BeMg<sub>4</sub>S<sub>3</sub>Te<sub>2</sub> in R3m
functional: SevenNet-l3i5 (machine-learned potential)
frequency of the lowest Γ-point optical mode (negative values denote imaginary frequencies): -98.30 1/cm

TiTa<sub>2</sub>Si<sub>6</sub> in C222
functional: GGA-PBEsol
frequency of the lowest Γ-point optical mode (negative values denote imaginary frequencies): 103.5 1/cm
electron-phonon coupling constant λ: 0.173
electron mean free path at 300 K: 20.83 nm

Ti<sub>2</sub>WIn in P4/mmm, +3% uniaxial strain along [110]
functional: GGA-PBEsol
frequency of the lowest Γ-point optical mode (negative values denote imaginary frequencies): 114.1 1/cm

SrPbP in P4/nmm, at 1.5 GPa
functional: r²SCAN
frequency of the lowest Γ-point optical mode (negative values denote imaginary frequencies): 40.60 1/cm

LaTeO<sub>3</sub>F in P-1
functional: GGA-PBEsol
frequency of the lowest Γ-point optical mode (negative values denote imaginary frequencies): 35.72 1/cm
average high-frequency dielectric constant: 3.334
directionally averaged long-wavelength refractive index: 1.826

LiScNiSi in F-43m
functional: BLYP
remark: doubtful: the differences between the cells may be largely numerical noise or rounding
frequency of the lowest Γ-point optical mode (negative values denote imaginary frequencies): 187.2 1/cm

Hf<sub>2</sub>As<sub>2</sub>Se in P-3m1
functional: PET-MAD-S 1.6 (machine-learned potential)
frequency of the lowest Γ-point optical mode (negative values denote imaginary frequencies): -28.01 1/cm

Ti<sub>2</sub>AgAl<sub>3</sub> in Cmmm, +1.5% biaxial strain in the (010) plane
functional: GGA-PBEsol
frequency of the lowest Γ-point optical mode (negative values denote imaginary frequencies): 112.8 1/cm

GaAl<sub>5</sub>N<sub>6</sub> in P31m
functional: PET-OMAD-S+D3(BJ) (machine-learned potential)
frequency of the lowest Γ-point optical mode (negative values denote imaginary frequencies): 194.5 1/cm
lattice thermal conductivity at 300 K, averaged over x, y and z: 123.7 W/m-K
300 K lattice thermal conductivity (LTC) transverse to the c axis: 118.5 W/m-K
lattice thermal conductivity κ<sub>L</sub> along c at 300 K: 134.1 W/m-K
directionally averaged lattice thermal conductivity at 300 K without isotope scattering: 128.1 W/m-K

CsScW<sub>2</sub>O<sub>8</sub> in P-3m1
functional: r²SCAN
frequency of the lowest Γ-point optical mode (negative values denote imaginary frequencies): 16.06 1/cm
average high-frequency dielectric constant: 2.840
directionally averaged long-wavelength refractive index: 1.685
birefringence (n<sub>e</sub> − n<sub>o</sub>): -0.053

MgZrRuAu in P4mm
functional: GGA-PBEsol
frequency of the lowest Γ-point optical mode (negative values denote imaginary frequencies): 94.70 1/cm
300 K lattice-scattering resistivity in the basal plane: 29.09 μΩ-cm
phonon contribution to the c-axis resistivity at 300 K: 20.28 μΩ-cm
electron-phonon coupling constant λ: 0.465
electron mean free path at 300 K: 5.907 nm

MgLa<sub>2</sub>InN in P4/mmm
functional: SevenNet-l3i5 (machine-learned potential)
frequency of the lowest Γ-point optical mode (negative values denote imaginary frequencies): -31.89 1/cm

EuSi<sub>2</sub> in P6/mmm
functional: PBEsol+U
remark: not the ground state; doubtful: differences from other cells or methods may come from unequal k-meshes, smearings or other settings
frequency of the lowest Γ-point optical mode (negative values denote imaginary frequencies): 27.74 1/cm

AlB<sub>4</sub>N<sub>5</sub> in I-4m2
functional: r²SCAN
frequency of the lowest Γ-point optical mode (negative values denote imaginary frequencies): 256.9 1/cm
average high-frequency dielectric constant: 4.535
directionally averaged long-wavelength refractive index: 2.130
birefringence (n<sub>e</sub> − n<sub>o</sub>): 0.004

Hf<sub>5</sub>TiS<sub>6</sub> in P-62m, +2% biaxial strain in the (0001) plane
functional: r²SCAN
frequency of the lowest Γ-point optical mode (negative values denote imaginary frequencies): 119.2 1/cm

ScAlN<sub>2</sub> in P4/mmm, +1.2% biaxial strain in the (001) plane
functional: r²SCAN
frequency of the lowest Γ-point optical mode (negative values denote imaginary frequencies): 61.03 1/cm

SrPbSe<sub>2</sub> in P4/mmm
functional: GGA-PBEsol
frequency of the lowest Γ-point optical mode (negative values denote imaginary frequencies): 39.52 1/cm

HfTi<sub>3</sub>Zr<sub>4</sub>N<sub>2</sub> in Fmmm
functional: MACE-MPA-0 (machine-learned potential)
frequency of the lowest Γ-point optical mode (negative values denote imaginary frequencies): -38.09 1/cm

MnCoPtAl in F-43m
functional: MACE-MPA-0 (machine-learned potential)
frequency of the lowest Γ-point optical mode (negative values denote imaginary frequencies): 160.8 1/cm

PtSSe in C2/m, +1.2% biaxial strain in the (100) plane
functional: HSE06+D3(BJ)
frequency of the lowest Γ-point optical mode (negative values denote imaginary frequencies): 104.1 1/cm

BiSBr in P21/m, +1.6% biaxial strain in the (100) plane
functional: HSE06+D3
frequency of the lowest Γ-point optical mode (negative values denote imaginary frequencies): 38.16 1/cm

KGeO<sub>3</sub> in P4mm
functional: HSE
frequency of the lowest Γ-point optical mode (negative values denote imaginary frequencies): 118.7 1/cm

NaInSeTe in I2<sub>1</sub>2<sub>1</sub>2<sub>1</sub>
functional: GGA-PBEsol
frequency of the lowest Γ-point optical mode (negative values denote imaginary frequencies): 31.97 1/cm
average high-frequency dielectric constant: 6.066
directionally averaged long-wavelength refractive index: 2.463

BaSiP<sub>2</sub>O<sub>8</sub> in C2/m, at 3 GPa
functional: r2SCAN+D4
frequency of the lowest Γ-point optical mode (negative values denote imaginary frequencies): 94.63 1/cm
average high-frequency dielectric constant: 2.782
directionally averaged long-wavelength refractive index: 1.668